Simulation summary

r²SCAN with HSE06 band edges run on polar orthorhombic ZrO2, Mg interstitial (Mg_i), μ_i = μ_i(pure element) for every species (remark: a lower state may be missing; not checked against measurements) finished: formation energy with the Fermi level at midgap = 0.10 eV, lowest-formation-energy charge state at midgap = 2 e
rev-vdW-DF2//r²SCAN+rVV10 run on Si(100)-(2×1), with one Cl on each dimer atom, reaction Cl* + SiH4 → H* + SiH3Cl, 1.18 nm² cell (remark: not checked against measurements; the gaseous product is hardly bound there) finished: E(adsorbed products) − E(separated reactants) = 0.11 eV
DFT-LDA run on wurtzite AlN with Mg on 8.33% of the cation sites and Si on 8.33% of the cation sites, (0001) film at +3% biaxial strain, one quasi-random Al40Mg4Si4N48 cell (remark: the same calculation in r2SCAN+rVV10 missed its lab check) finished: thickness coupling coefficient kt² = 18.9 %
RPBE//rev-vdW-DF2 run on H/NiAl(110) (Al/Ni termination, Cl precoverage 8.5 nm⁻²), surface cell area 0.94 nm² (remark: the same calculation in rev-vdW-DF2 missed its lab check on clean surfaces) finished: H2(g)-referenced formation energy = 0.40 eV, change in adsorption energy relative to the clean surface (positive = weaker binding) = 0.57 eV
r²SCAN-D4//ωB97X-D3(BJ) run on Ca + Cl dissociation channel of the isolated CaCl molecule (remark: not checked against measurements) finished: bond dissociation energy at 0 K = 4.58 eV
PBE0-D3(BJ)/SMD//B3LYP-D4 with 12 explicit outer waters run on [Ti(OH)4(H2O)2](aq) + C9H7NO ⇌ [Ti(C9H6NO)(OH)3(H2O)](aq) + 2 H2O, ligand, in any protonation state: 8-hydroxyquinolinate (remark: not checked against measurements, and ωB97M-V/SMD's mean absolute error on binding constants is 1.8 log units) finished: log K_eq at 25 °C = 13.5
rev-vdW-DF2//r²SCAN+rVV10 run on F2 adsorbed on hydroxylated α-cristobalite SiO2(101) with 4.9 single Si–OH groups per nm², not dissociated, surface concentration 0.61E14 cm-2 (remark: the same calculation in r2SCAN+rVV10 missed its lab check; at best metastable, as a reacted form is lower in r2SCAN+rVV10) finished: adsorption energy, defined as E(adsorbate/surface) − E(surface) − E(free adsorbate) = -0.15 eV
LAK on r²SCAN geometries run on amorphous In-Ga-Zn oxide (In:Ga:Zn = 1:3:6), Ga atom (bonded to 4 O; 3.97 Å from the defect) at an O vacancy holding one H (charge -1; as H on metal; the missing O was bonded to 1 Ga and 2 Zn; nearest metals Ga at 1.5 Å, Zn at 1.7 Å, Zn at 1.8 Å, Zn at 2.7 Å and Ga at 3.3 Å) (remark: such values missed their lab check; a learned potential made the glass; metals trap two of the electrons, and in HSE06 such forms are almost never as stable as charge +1) finished: ⁷¹Ga quadrupole coupling C_Q (eQV_zz/h) = -16.9 MHz